compound & space group & system & method & remark & result \\
\hline
Ti$_2$NbTa$_2$C$_5$ (titanium niobium tantalum carbide) & R3m, no. 160 & 3 GPa & PET-OMat-S (machine-learned potential) & - & volume 10.8 A^3/atom \\
Ti$_2$CuAl intermetallic & P4/mmm, no. 123 & +1% (001) biaxial strain & r2SCAN meta-GGA & - & density of states N(E) averaged over approximately E$_F$ ± 0.2 eV 0.937 states/eV per atom \\
SrZnRuO$_4$ (strontium zinc ruthenium oxide) & I4mm, no. 107 & - & r2SCAN meta-GGA & doubtful: it includes the strain energy of another functional's geometry & formation enthalpy -1.55 eV/atom \\
MgZnO2 & R3m & at 8 GPa & DFT (PBEsol) & - & lowest zone-centre optic mode frequency (negative when imaginary) 105.9 cm^-1; mean electronic dielectric constant ε$_∞$ 3.783 \\
Lu$_3$NbO$_7$ (lutetium niobium oxide) & Cmmm, no. 65 & - & MACE-MPA-0+D3(BJ) (machine-learned potential) & without LO-TO splitting & top zone-centre optical mode 777 cm^-1 \\
Mg2SnTiO6 & Pmm2 & - & DFT (PBEsol) & - & density ρ 3.946 g/cm³; mean nearest-neighbor separation 1.926 Å; lattice parameter a 3.700 Å; length of lattice vector b 7.408 Å; cell parameter along the c axis 4.778 Å; ⟨d⟩ from the Mg site to its 12 NNs 2.700 Å \\
NiAs-type MnSe & P6$_3$/mmc, no. 194 & +3% (0001) biaxial strain & SevenNet-l3i5 (machine-learned potential) & without LO-TO splitting & top zone-centre optical mode 203 cm^-1 \\
IrIn2 & Fddd & +0.8% biaxial strain in the (010) plane & SevenNet-0 (machine-learned potential) & - & total energy per atom referenced to zero strain 0.433 meV per atom; average in-plane normal stress (+ tensile, − compressive) 0.424 GPa \\